Simulation summary

Task: estimate the r2SCAN meta-GGA result for a nickel-on-niobium substitution in double perovskite NbAlSr2O6 (sublattice concentration 1/4).
Answer: ΔE_sub 9.76 eV

Q: What does r2SCAN meta-GGA give for Cd substituting for Ga in ScAuGa (space group P-6m2) (1 in 12) (remark: doubtful)?
A: The ΔE_sub is 1.07 eV.

Task: estimate the HSE06+D3(BJ) result for a cobalt-on-gold substitution (6-fold site) in ordered AuBr0.5I0.5 (space group Cmme) (sublattice concentration 1/16).
Answer: ΔE_sub -0.34 eV

Task: estimate the rev-vdW-DF2 result for an antimony-on-selenium substitution in 2H-NbSe2 (space group P63/mmc) (sublattice concentration 1/36) (remark: doubtful: it includes the strain energy of another functional's geometry).
Answer: ΔE_sub 1.85 eV

Q: What does SOGGA give for a lithium-on-sodium substitution (next to 4 As, 5 Na and 3 Tl) in TlNa2As (space group P21/m) (sublattice concentration 1/24) (remark: doubtful: it includes the strain energy of another functional's geometry)?
A: The ΔE_sub is -0.25 eV.

Q: What does DFT (PBEsol) give for a lithium-on-palladium substitution (11-fold site) in Pd2Ge (space group P31m) (sublattice concentration 1/18)?
A: The ΔE_sub is -0.31 eV.

Task: estimate the DFT (PBEsol) result for a germanium-on-gallium substitution (next to 1 As and 3 Sb) in Ga3InAs3Sb (space group P3m1) (sublattice concentration 1/12) (remark: doubtful).
Answer: ΔE_sub 0.81 eV

Task: estimate the r2SCAN meta-GGA result for a germanium-on-molybdenum substitution in gamma-MoC (sublattice concentration 1/18).
Answer: ΔE_sub 5.25 eV

Task: estimate the DFT (PBEsol) result for a selenium-on-tellurium substitution (site 1 of 3) in ordered Sc2S0.5Te2.5 (space group P-1) (sublattice concentration 1/15).
Answer: ΔE_sub -0.69 eV

Task: estimate the r2SCAN meta-GGA result for a germanium-on-indium substitution (site 2 of 2) in Ga2In4P3Sb3 (space group P1) (sublattice concentration 1/8) (remark: doubtful).
Answer: ΔE_sub 1.28 eV

Task: estimate the r2SCAN meta-GGA result for a mercury-on-aluminum substitution (6-fold site) in Al7Mg2Ba3 (space group R-3m) (sublattice concentration 1/28) (remark: doubtful).
Answer: ΔE_sub -0.20 eV

Q: What does r²SCAN+SOC give for an indium-on-mercury substitution in HgK2SiTe4 (space group I-42m) (sublattice concentration 1/4)?
A: The ΔE_sub is -0.07 eV.

Q: What does r2SCAN meta-GGA give for Cr substituting for Co in Ta2Co (space group I4/mcm) (1 in 8)?
A: The ΔE_sub is 1.70 eV.

Q: What does r2SCAN meta-GGA give for Sb substituting for Ni in HfNi2Si2 (space group I4/mmm) (1 in 10)?
A: The ΔE_sub is 4.39 eV.

Q: What does PET-OMAD-S+D3(BJ) (machine-learned potential) give for a silver-on-molybdenum substitution in Chevrel-phase Mo3Te4 (sublattice concentration 1/12)?
A: The ΔE_sub is 1.67 eV.

Task: estimate the DFT-LDA result for Sc substituting for In (site 1 of 2) in InSb-IV (space group Cmcm) (1 in 12) (remark: doubtful: it includes the strain energy of another functional's geometry).
Answer: ΔE_sub -1.42 eV

Q: What does DFT (PBEsol) give for a tellurium-on-iodine substitution in a sheet of RhClI2 (sublattice concentration 1/16)?
A: The ΔE_sub is 0.85 eV.

Q: What does DFT (PBEsol) give for a lead-on-antimony substitution in Pd5TiSb (space group P4/mmm) (sublattice concentration 1/4)?
A: The ΔE_sub is 0.53 eV.

Q: What does r²SCAN+rVV10 give for a bismuth-on-magnesium substitution in orthorhombic MgGeN2 (space group Pna21) (sublattice concentration 1/8)?
A: The ΔE_sub is 6.37 eV.

Q: What does MACE-MPA-0 (machine-learned potential) give for an indium-on-tin substitution in SnCoRhTi (space group F-43m) (sublattice concentration 1/8) (remark: not the ground state)?
A: The ΔE_sub is 0.16 eV.

Q: What does DFT (PBEsol) give for a lead-on-thallium substitution in Pt2Tl2O7 (space group Fd-3m) (sublattice concentration 1/8)?
A: The ΔE_sub is -0.25 eV.

Q: What does r²SCAN+rVV10 give for a sulfur-on-selenium substitution in ZnBeSe2 (space group P-4m2) (sublattice concentration 1/16)?
A: The ΔE_sub is -0.48 eV.

Task: estimate the PET-MAD-S 1.6 (machine-learned potential) result for a silicon-on-germanium substitution in a sheet of TaGeTe4 (sublattice concentration 1/6).
Answer: ΔE_sub 0.24 eV

Q: What does r2SCAN meta-GGA give for Ni substituting for Mn in MnAl6 (space group Cmcm) (1 in 4)?
A: The ΔE_sub is -0.49 eV.